Simulation summary

Calculations on orthorhombic Mn2SeTe (C222) with PBEsol yield a formation energy per atom of -0.12 eV per atom.